DFT results

At the PET-OMAD-S+D3(BJ) (machine-learned potential) level, monoclinic Bi3SbSe4Te2 (No. 8) shows an average volume per atom of 27.6 A^3/atom.
According to MACE-MPA-0 (machine-learned potential), hexagonal Ta4AlC2As (No. 187) has an average volume per atom of 14.3 A^3/atom.
At the r²SCAN level, tetragonal Li2HgS2 (No. 139) shows an average volume per atom of 20.6 A^3/atom.
According to GGA-PBEsol, tetragonal TiIr2Cu (No. 139) has an average volume per atom of 13.6 A^3/atom.
At the optB88-vdW level, tetragonal Rb2KTcO4 (No. 82) (at 2.5 GPa) shows an average volume per atom of 18.6 A^3/atom.
At the MACE-MPA-0 (machine-learned potential) level, Ag3Al5 (Amm2) shows an average volume per atom of 16.7 A^3/atom.
According to HSE, orthorhombic TaV2C (No. 63) has an average volume per atom of 11.6 A^3/atom.
At the r²SCAN level, Rh2Cu3 (I4/mmm) shows an average volume per atom of 12.6 A^3/atom.